DFT results

(2×1)-reconstructed Ge(100) with OH/H-capped dimers (one of each per dimer, every OH on the same side of the row) after OH→F exchange of 1.6 per nm², cell area 1.28 nm² | r2SCAN+rVV10 (remark: from a provisional projection) | mean F-Ge ICOHP (added F bonded to 1 Ge): -6.70 eV | mean F-Ge bond order ICOBI (added F bonded to 1 Ge): 0.66